| crystal | space group | case | theory | remark | result | measured |
|---|---|---|---|---|---|---|
| Y3NiIn5 | P-62m | (10-10) surface plane, film 12.8 angstroms in thickness | DFT-r2SCAN | - | WF 3.7 eV | - |
| Ir3Zn | P-6m2 | neutral V_Zn center, 36-atom supercell, Ir-rich conditions | PET-OMAD-S (machine-learned potential) | - | defect formation energy 1.4 eV | - |
| L12 Pt3In | Pm-3m | Rh_In center, 1/8 substitution | LAK | doubtful: it includes the strain energy of another functional's geometry | substitution energy 2.2 eV | - |
| W3B2 | P4/mbm | (101) surface plane, film 8.4 angstroms in thickness | DFT-PBEsol | - | D(E) averaged from about 0.2 eV below to about 0.2 eV above EF 0.576 states/eV per atom | - |
| HfSeTe | P-3m1 | - | rev-vdW-DF2 | - | ΔEf -1.1 eV/atom | - |
| Ta3Pd | Cmmm | - | mBEEF | doubtful: it includes the strain energy of another functional's geometry | ΔEf -0.2 eV/atom | - |
| Ti6V2CN3 | Cm | Pb_Ti center (site 1 of 6), 1/18 substitution | vdW-DF2 | - | D(E) averaged from about 0.4 eV below to about 0.4 eV above EF 0.707 states/eV per atom | - |
| zincblende cadmium telluride | F-43m | Pd_Cd center, 1/16 substitution | TM | doubtful | calculated max. energy gap near EF 0.539 eV | CdTe (F-43m): band gap = 1.4 eV (p-type electrode) |
| BaCuBi | I41md | (100) surface plane, film 9.4 angstroms in thickness | HISS | doubtful: it includes the strain energy of another functional's geometry | surface energy γ 0.8 J m-2 | - |
| ZrTeS4 | C2/m | sheet, 2 layers | r2SCAN+D3(BJ) | - | electron affinity χ 4.8 eV | - |
| Ga2AlB5N8 | Pm | neutral V_B center (site 2 of 5), 32-atom supercell | DFT-PBEsol | doubtful: the moment doesn't fit the electron count, so bands are partly filled on this k-mesh | calculated max. energy gap near EF 2.893 eV; calculated highest occupied to lowest unoccupied eigenvalue gap 0.000 eV | - |
| Co4Ga3Ge | R3 | - | r2SCAN+rVV10 | - | D(E) averaged from about 0.4 eV below to about 0.4 eV above EF 0.655 states/eV per atom; DOS spin polarization near EF -54.02 %; maximum spin magnetic moment on a single atom 1.000 Bohr magnetons | - |